With r2SCAN+rVV10, we obtain for Sb2As2Se5I2 (C2, no. 5) an E_form of -0.21 eV atom⁻¹.
Calculations on Zn3Te4 (C2, no. 5) with r2SCAN+rVV10 yield a calculated Eg^dir of 1.73 eV.
Calculations on ThCoP (I41md, no. 109) with r2SCAN yield an E_form of -1.11 eV atom⁻¹.
With r2SCAN, we obtain for Li5I2Br3 (I4/mmm) an average volume per atom of 23.6 Å3/atom.
With HSE06, we obtain for CuCrF6 (P-1, no. 2) a calculated VBM–CBM gap of 3.08 eV.
With r2SCAN, we obtain for NaPdH2 (R-3m) an E_form of -0.08 eV atom⁻¹.
With PBEsol, we obtain for NaRhH3 (Pm-3m, no. 221) an average volume per atom of 8.6 Å3/atom.
Calculations on P3NSe3 (R3, no. 146) with HSE06 yield a calculated VBM–CBM gap of 2.26 eV.
With r2SCAN+rVV10, we obtain for AlSCl (P21/c, no. 14) an average volume per atom of 23.5 Å3/atom.
Calculations on Th4Si3Te2 (P-6m2) with r2SCAN yield a compression modulus of 85 GPa.
Calculations on Co3CrO4(OH)4 (R3m, no. 160) with r2SCAN+rVV10 yield an average volume per atom of 7.8 Å3/atom.
Calculations on Rb2AuP (Cmcm) with HSE06 with spin-orbit coupling yield a difference between the direct and fundamental band gaps (HSE06+SOC) of 0.00 eV and a decrease in the HSE06 bandgap on including SOC of 0.07 eV.
With HSE06, we obtain for PdZr3S6 (P31m, no. 157) a calculated Eg^dir of 1.56 eV.
With r2SCAN+rVV10, we obtain for TlAgI2 (I4/mcm, no. 140) a D_calc of 7.14 g/cm³, a decomposition energy (negative if stable) of -2 meV/atom and an energy of cohesion of 2.62 eV atom⁻¹.
With r2SCAN+rVV10, we obtain for AgGaSiTe4 (I-4, no. 82) an E_form of -0.21 eV atom⁻¹.
With r2SCAN+D4, we obtain for LiAlTe2 (Pmc21, no. 26) a magnetization M of 0.00 μB/atom.
Calculations on Tb3AuSnS7 (P63, no. 173) with HSE06 (remark: 4f levels left out) yield a calculated Eg^dir of 2.54 eV.
In the lab, BiCl3 (phase not stated) shows a density of 4.76 g/cm³. Calculations on BiCl3 (Pnma, no. 62) with r2SCAN+D4 yield a D_calc of 4.92 g/cm³.
With r2SCAN+rVV10, we obtain for Rh3InPb2 (P6/mmm, no. 191) a D_calc of 11.44 g/cm³, a decomposition energy (negative if stable) of 55 meV/atom, an energy of cohesion of 4.60 eV atom⁻¹ and a density of states at the Fermi level of 0.52 per eV per atom.
With r2SCAN, we obtain for HfTcH (P4/nmm, no. 129) (without spin polarization) an average volume per atom of 12.7 Å3/atom.
Calculations on Bi(CO3)F (Amm2, no. 38) with HSE06, of the electrons alone, at long wavelengths yield a Δn of 0.322 and a refractive index of 1.784.
With r2SCAN, averaged at 300 K, we obtain for Lu2ZrO2I4 (P3m1, no. 156) an average hole effective mass of 0.62 m_e.
With rev-vdW-DF2, we obtain for Mo3Se2Br (P21/m, no. 11) a D_calc of 6.15 g/cm³, a decomposition energy (negative if stable) of 103 meV/atom and a density of states at the Fermi level of 0.11 per eV per atom.
With r2SCAN, we obtain for Ba2CaWO6 (R-3, no. 148) an E_form of -3.07 eV atom⁻¹.
Calculations on PdP2O6 (Pmna) with r2SCAN yield a magnetization M of 0.00 μB/atom.
Calculations on Hg2P2Se6 (P-1, no. 2) with r2SCAN+rVV10 (remark: without LO-TO splitting) yield a highest Γ-point phonon frequency of 466 cm^-1.
Calculations on Ca2PdSiC6 (P-6m2, no. 187) (wavelength: 633, thickness: 10) with PBEsol, from the optical spectrum yield a Drude plasma frequency of 3.98 eV.
Calculations on LuAgSe2 (R-3m, no. 166) with HSE06 yield an E_form of -1.33 eV atom⁻¹.
With r2SCAN, we obtain for Y2MgH2 (I4/mmm, no. 139) a D_calc of 3.73 g/cm³, a decomposition energy (negative if stable) of 4 meV/atom, an energy of cohesion of 3.45 eV atom⁻¹ and a density of states at the Fermi level of 0.37 per eV per atom.
With r2SCAN, we obtain for Zr3NbN4 (Pm-3m) an E_form of -1.72 eV atom⁻¹.
With HSE06, we obtain for KLi2Sb (Pmmn, no. 59) an E_form of -0.66 eV atom⁻¹.
With r2SCAN, we obtain for Mo3Tc (Fm-3m) a magnetization M of 0.00 μB/atom.